crystal  space group  functional  result
Tl3Ca2CeSe6  No. 12  r2SCAN+rVV10  imaginary part of the interband dielectric function at 3 eV 2.3; imaginary part of the interband dielectric function at 5 eV 14
LaCu3Ge  Cmcm  r2SCAN  imaginary part of the interband dielectric function at 3 eV 11; imaginary part of the interband dielectric function at 5 eV 8.1
Ba2Ga3Al  No. 8  r2SCAN  imaginary part of the interband dielectric function at 0.5 eV 29; imaginary part of the interband dielectric function at 0.75 eV 22; imaginary part of the interband dielectric function at 1 eV 18; imaginary part of the interband dielectric function at 1.25 eV 27; imaginary part of the interband dielectric function at 1.5 eV 33; imaginary part of the interband dielectric function at 2 eV 30
LaZn3  No. 63  r2SCAN  imaginary part of the interband dielectric function at 3 eV 9.9; imaginary part of the interband dielectric function at 5 eV 6.0
Ba3Si2N2  No. 11  r2SCAN+rVV10  imaginary part of the interband dielectric function at 0.5 eV 2.4; imaginary part of the interband dielectric function at 0.75 eV 0.78; imaginary part of the interband dielectric function at 1 eV 1.8; imaginary part of the interband dielectric function at 1.25 eV 2.8; imaginary part of the interband dielectric function at 1.5 eV 3.0; imaginary part of the interband dielectric function at 2 eV 5.5
Zr3Co2Au3  No. 189  r2SCAN  imaginary part of the interband dielectric function at 0.5 eV 70; imaginary part of the interband dielectric function at 0.75 eV 42; imaginary part of the interband dielectric function at 1 eV 36; imaginary part of the interband dielectric function at 1.25 eV 34; imaginary part of the interband dielectric function at 1.5 eV 30; imaginary part of the interband dielectric function at 2 eV 21
C15 PrOs2  -  r2SCAN  imaginary part of the interband dielectric function at 0.5 eV 80; imaginary part of the interband dielectric function at 0.75 eV 51; imaginary part of the interband dielectric function at 1 eV 49; imaginary part of the interband dielectric function at 1.25 eV 46; imaginary part of the interband dielectric function at 1.5 eV 54; imaginary part of the interband dielectric function at 2 eV 33
Li5Mg2Ag5  No. 12  r2SCAN  imaginary part of the interband dielectric function at 3 eV 3.7; imaginary part of the interband dielectric function at 5 eV 2.6
TiVIr2  No. 123  r2SCAN  imaginary part of the interband dielectric function at 0.5 eV 75; imaginary part of the interband dielectric function at 0.75 eV 38; imaginary part of the interband dielectric function at 1 eV 28; imaginary part of the interband dielectric function at 1.25 eV 24; imaginary part of the interband dielectric function at 1.5 eV 27; imaginary part of the interband dielectric function at 2 eV 30
Ni6CuGa5  No. 65  r2SCAN  imaginary part of the interband dielectric function at 0.5 eV 25; imaginary part of the interband dielectric function at 0.75 eV 8.3; imaginary part of the interband dielectric function at 1 eV 6.4; imaginary part of the interband dielectric function at 1.25 eV 8.5; imaginary part of the interband dielectric function at 1.5 eV 9.2; imaginary part of the interband dielectric function at 2 eV 10
Sr2Au2SbP  No. 187  r2SCAN+rVV10  imaginary part of the interband dielectric function at 3 eV 11; imaginary part of the interband dielectric function at 5 eV 6.6
CoPdPt  No. 63  r2SCAN  imaginary part of the interband dielectric function at 3 eV 14; imaginary part of the interband dielectric function at 5 eV 5.1
Sc4Te5Se  C2/m  r2SCAN+rVV10  imaginary part of the interband dielectric function at 0.5 eV 1.4; imaginary part of the interband dielectric function at 0.75 eV 0.53; imaginary part of the interband dielectric function at 1 eV 0.53; imaginary part of the interband dielectric function at 1.25 eV 2.4; imaginary part of the interband dielectric function at 1.5 eV 9.2; imaginary part of the interband dielectric function at 2 eV 15
Ti6Pd7Al16  No. 225  r2SCAN  imaginary part of the interband dielectric function at 3 eV 14; imaginary part of the interband dielectric function at 5 eV 9.1
Sr2Ga5Sn  No. 63  r2SCAN  imaginary part of the interband dielectric function at 3 eV 16; imaginary part of the interband dielectric function at 5 eV 5.4
Ba2AgIn3Sn4  No. 115  r2SCAN  imaginary part of the interband dielectric function at 0.5 eV 40; imaginary part of the interband dielectric function at 0.75 eV 25; imaginary part of the interband dielectric function at 1 eV 16; imaginary part of the interband dielectric function at 1.25 eV 15; imaginary part of the interband dielectric function at 1.5 eV 24; imaginary part of the interband dielectric function at 2 eV 24
L12 NiPd3  -  r2SCAN  imaginary part of the interband dielectric function at 0.5 eV 76; imaginary part of the interband dielectric function at 0.75 eV 45; imaginary part of the interband dielectric function at 1 eV 39; imaginary part of the interband dielectric function at 1.25 eV 35; imaginary part of the interband dielectric function at 1.5 eV 27; imaginary part of the interband dielectric function at 2 eV 17
HfZnGe  No. 139  r2SCAN  imaginary part of the interband dielectric function at 0.5 eV 27; imaginary part of the interband dielectric function at 0.75 eV 24; imaginary part of the interband dielectric function at 1 eV 22; imaginary part of the interband dielectric function at 1.25 eV 23; imaginary part of the interband dielectric function at 1.5 eV 22; imaginary part of the interband dielectric function at 2 eV 14
Ca5Au4  P21/c  r2SCAN  imaginary part of the interband dielectric function at 3 eV 2.5; imaginary part of the interband dielectric function at 5 eV 4.9
MnPt6In  No. 225  r2SCAN  imaginary part of the interband dielectric function at 3 eV 14; imaginary part of the interband dielectric function at 5 eV 5.1
BaAu4Al8Si  P4mm  r2SCAN  imaginary part of the interband dielectric function at 0.5 eV 79; imaginary part of the interband dielectric function at 0.75 eV 63; imaginary part of the interband dielectric function at 1 eV 35; imaginary part of the interband dielectric function at 1.25 eV 20; imaginary part of the interband dielectric function at 1.5 eV 13; imaginary part of the interband dielectric function at 2 eV 9.0
La2Pd3Al  P63/mmc  r2SCAN  imaginary part of the interband dielectric function at 3 eV 13; imaginary part of the interband dielectric function at 5 eV 8.1
Sr2RhIr3Ge4  No. 115  r2SCAN  imaginary part of the interband dielectric function at 0.5 eV 63; imaginary part of the interband dielectric function at 0.75 eV 53; imaginary part of the interband dielectric function at 1 eV 38; imaginary part of the interband dielectric function at 1.25 eV 32; imaginary part of the interband dielectric function at 1.5 eV 28; imaginary part of the interband dielectric function at 2 eV 14
Ti3RhIr2  No. 65  r2SCAN  imaginary part of the interband dielectric function at 3 eV 23; imaginary part of the interband dielectric function at 5 eV 13